r²SCAN run on CaCs2ClI3 [Immm, orthorhombic] finished: calculated energy gap = 4.8 eV